First-principles data

Formula & Space group & System & Method & Largest long-lived d-shell local moment in the paramagnetic state [μB] & Largest instantaneous d-shell magnetic moment [μB] \\
\hline
Mo3S4Se2 & Cm & +1.5% biaxial strain in the (001) plane & PBEsol+DMFT & 0.014 & 1.735 \\